{"compound": "α-Sn", "space_group": "Fd-3m", "method": "PBEsol", "density of states within about 0.2 eV of the Fermi energy [states/eV per atom]": 0.068, "VRH shear modulus G [GPa]": 22.06, "VRH-averaged elastic modulus E [GPa]": 56.31, "elastic modulus C11 [GPa]": 62.39, "elastic modulus C12 [GPa]": 31.73, "elastic modulus C44 [GPa]": 28.15, "experimental value": "C11 69 GPa (semiconducting form), C12 29 GPa (diamond), C44 36.2 GPa (gray tin); Sn (I41/amd): shear modulus 20.8 GPa; Sn (β, I41/amd): Young's modulus 50 GPa"}
{"compound": "HfTaSe4", "system": "2D slab", "method": "PBEsol", "density of states within about 0.2 eV of the Fermi energy [states/eV per atom]": 0.358}